Simulation summary

crystal  symmetry  system  functional  remark  substitution energy [eV]
Sr₂Au₅Al₅  Pmmm  Hg replacing Al (next to 3 Al and 5 Au), sublattice concentration 1/10  PBEsol+D3(BJ)  doubtful: it includes the strain energy of another functional's geometry  0.55
Rh₃Te₈  R-3  I replacing Te (4-fold site), sublattice concentration 1/24  PET-OMat-S (machine-learned potential)  -  0.78
Ag₂HgSiS₄  Pmn2₁  Zn replacing Hg, sublattice concentration 1/4  r2SCAN  -  -1.35
HfZr₂NbN₄  P4/mmm  Bi replacing Zr, sublattice concentration 1/8  r2SCAN  -  8.14
rhombohedral Bi  R-3m  Y substituting for Bi, 1 in 32  MACE-MPA-0 (machine-learned potential)  -  -0.59
Ag2In2GeSe6  Cc  Al substituting for Ge, 1 in 4  PET-OMat-S (machine-learned potential)  -  -0.94
Ti₂NiAu  P4mm  Cu replacing Ni, sublattice concentration 1/8  PBEsol  -  0.20
V₂CS  P6₃/mmc  Mg replacing vanadium, sublattice concentration 1/16  MACE-MPA-0 (machine-learned potential)  -  1.53
PdCu3N  Pm-3m  As substituting for N, 1 in 7  PET-OMAD-S (machine-learned potential)  -  1.03
Ti₂SiAs₃  P-4m2  Ta replacing Ti, sublattice concentration 1/8  mBEEF  doubtful: it includes the strain energy of another functional's geometry  0.66
SrMg₂I₆  -  Br replacing I (next to 2 Mg and 1 Sr) in a sheet, sublattice concentration 1/18  PBEsol  -  -0.49
HfPd₃Te₇Se  P3m1  Br replacing Te (site 2 of 7), sublattice concentration 1/21  optB88-vdW  doubtful: it includes the strain energy of another functional's geometry  -0.97